Simulation summary

- CaRhSn$_2$ (P2$_1$/m, No. 11): AM05 computed VBM–CBM gap 0.00 eV
- HfIr2In (I4/mmm), (100) surface, 8.6 Å film: r²SCAN+D3(BJ)+SOC computed VBM–CBM gap 0.00 eV
- Ge3Si (P21/m), (100) surface, 13.7 Å film, hydrogen-capped: LDA computed VBM–CBM gap 0.58 eV
- (110) Y$_4$Au$_5$In surface (P4/mmm, No. 123), film 7.5 angstroms in thickness: HSE06 computed VBM–CBM gap 0.00 eV
- SiSSe (P2$_1$/c, No. 14): HISS computed VBM–CBM gap 4.29 eV
- Ru4Ir (R-3m), (10-11) surface, 4.6 Å film: HSE06 computed VBM–CBM gap 0.00 eV
- Nb6MoRu (I4/mmm), (100) surface, 11.3 Å film: PBEsol computed VBM–CBM gap 0.00 eV
- Sr$_3$Fe$_2$SnO$_9$ (P$\bar{3}$m1, No. 164): PBEsol+DMFT computed VBM–CBM gap 0.00 eV